First-principles data

Ti2NbAl5 in Pmmm | r2SCAN+rVV10 | theoretical band-gap energy: 0.00 eV